* Cu$_{2}$ZrTe$_{3}$ (space group P2$_{1}$/m, no. 11): r²SCAN+rVV10 theoretical E$_{g}$^SOC 0.00 eV